Ni3Cu4Zn [C2/m], (31-1) surface by r²SCAN -> workfunction 4.90 eV
(110)-oriented HfIr3 surface [Pm-3m, no. 221] by r²SCAN -> workfunction 4.48 eV
(10-11)-oriented Al2Ba2Mg15 surface [R-3m, no. 166] by r2SCAN+rVV10 -> workfunction 3.34 eV
(101)-oriented HfIrV surface [Cmcm, no. 63] by r²SCAN -> workfunction 4.03 eV
Ba2AgTe4 [P-4m2], (110) surface by r²SCAN -> workfunction 4.52 eV
(211)-oriented BiInTi6 surface [Pm-3, no. 200] by r²SCAN -> workfunction 3.68 eV
(112)-oriented CSc surface [Pnma, no. 62] by r²SCAN -> workfunction 3.51 eV
RhIn3 [P42/mnm], (100) surface by RPBE -> workfunction 3.86 eV
(01-18)-oriented AsSc3Te2 surface [R-3m, no. 166] by r2SCAN+rVV10 -> workfunction 3.45 eV
(111)-oriented Ga2NTa4 surface [Pbam, no. 55] by r2SCAN+rVV10 -> workfunction 4.13 eV
(301)-oriented La2MgSi2 surface [P4/mbm, no. 127] by r²SCAN -> workfunction 3.08 eV
(100)-oriented SiTeY2 surface [I41/amd, no. 141] by r²SCAN -> workfunction 3.89 eV
(112)-oriented AsCoMn surface [Pnma, no. 62] by r²SCAN -> workfunction 4.36 eV
MgNiIn [Fddd], (101) surface, no spin by PBEsol -> workfunction 4.11 eV
(120)-oriented As4Nb5 surface [I4/m, no. 87] by r²SCAN -> workfunction 3.96 eV
Ti3Ir3Al2 [P4/mmm], (110) surface by r²SCAN -> workfunction 4.43 eV